Computed values

orthorhombic ordered HfSn$_{0.5}$Ge$_{0.5}$O$_4$ (space group Immm); PBEsol; formation energy: -2.67 eV per atom
ordered SnTe$_{0.375}$S$_{0.125}$Se$_{0.5}$, 2D sheet; LDA; electron affinity χ: 3.69 eV
body-centered cubic Mo(111) surface, 5.4 Å thick layer; SCAN (remark: doubtful: it includes the strain energy of another functional's geometry); surface energy: 3.31 J m⁻²; vs experimental value: Mo (Im-3m): mean surface energy 1.96 J/m² (solid at melting point)
monoclinic ordered Mg$_{0.375}$Zn$_{0.625}$S (space group Pm), Cd incorporated on the Zn sublattice (CdZn) (site 5 of 5), sublattice concentration 1/10; r²SCAN; lattice parameter a: 6.763 Å; b-axis length: 3.897 Å; lattice parameter c: 12.75 Å; avg. dopant–NN distance (4 neighbors): 2.515 Å; relative change in mean atomic volume: 1.677 %
monoclinic Mo1 N1 W1(110) surface (space group P2/m), 4.9 Å thick layer; r²SCAN (remark: doubtful); density of states within about 0.2 eV of the Fermi energy: 0.445 states/eV per atom
zinc blende HfC(110) surface, 7.1 Å thick layer; HSE06@PBE; computed minimum direct energy gap: 1.056 eV
orthorhombic Ge1 Si4 Sn1(010) surface (space group Imm2), H-terminated 4.0 Å slab; LDA; ionization energy: 4.77 eV
tetragonal Ag6 In1 Sn1 (space group P4/mmm), neutral In-site vacancy (VIn), 32-atom host supercell; r²SCAN; average outward displacement of the defect's nearest neighbors: -0.043 Å; maximum host-atom displacement: 0.133 Å
Cd6Zn3HgSe2Te8 (space group C2); Stillinger-Weber (force field); polycrystalline shear wave velocity: 1.863 km/s; Debye temperature from elastic constants: 197.6 K
orthorhombic Ca1 Cd1 F4(100) surface (space group Pmmn), 3.9 Å thick layer; PBEsol+D3; surface energy: 0.76 J m⁻²
Fe2PtNi (space group Pmmm), (110) surface, 4.2 Å film; WC (remark: doubtful: it includes the strain energy of another functional's geometry); surface energy: 2.18 J m⁻²
cubic F6 K1 Ni1 Rb1 (space group F$\bar{4}$3m); SevenNet-l3i5 (machine-learned potential); volume: 16.6 Å3/atom
Ag, slab model of the (001) surface, t ≈ 12 Å, outermost Ag atoms replaced with Au; revPBE; density of states within about 0.2 eV of the Fermi energy: 0.254 states/eV per atom
tetragonal Li2 Sn5(100) surface (space group P4/mbm), 5.1 Å thick layer; RPBE+D3; WF: 3.68 eV
BaSr2Ti3O9 (space group P-3m1); PBE (remark: doubtful); harmonic mean of the directional hole effective masses: 1.188 m₀
GeCrTe3 (space group R-3), sheet, 1 layer; PBE+D3(BJ); cleavage energy E$_{cl}$: 0.44 J m⁻²
tetragonal ordered Mo$_{0.5}$W$_{0.5}$O$_3$ (space group P4/mmm); r²SCAN; volume: 13.6 Å3/atom
monoclinic ordered In$_{0.25}$Ga$_{0.75}$As$_{0.75}$Sb$_{0.25}$ (space group Cm); r²SCAN; formation energy: -0.37 eV per atom
Hf1 Nb1 S1 Se1 Te2, Bi incorporated on the Se sublattice (BiSe) in a sheet, sublattice concentration 1/6; PBEsol; lattice parameter a: 7.191 Å; b-axis length: 12.29 Å; thickness t measured between outermost atomic centres: 3.958 Å; avg. dopant–NN distance (3 neighbors): 3.128 Å; relative change in area per atom: -1.414 %
WMo3 (space group P4/mmm); PET-OMat-S (machine-learned potential); formation energy: -0.01 eV per atom
monoclinic Ge1 Si9 Sn2 (space group Cm); PBEsol; formation energy: 0.09 eV per atom
zinc blende GaP (space group F$\bar{4}$3m), Si incorporated on the P sublattice (SiP), sublattice concentration 1/16; BLYP (remark: doubtful: it includes the strain energy of another functional's geometry); substitutional energy: 1.63 eV
orthorhombic Co2 Fe3 Ni1 (space group Cmmm), neutral Fe antisite on the Co site (FeCo), 24-atom supercell, elemental reference states; PET-OMat-S (machine-learned potential); defect formation enthalpy ΔH$_f$: 0.05 eV
monoclinic C3 O8 Si1 (space group C2); r²SCAN; volume: 8.6 Å3/atom